Na2CdPb in F-43m by LDA → bulk modulus B 34 GPa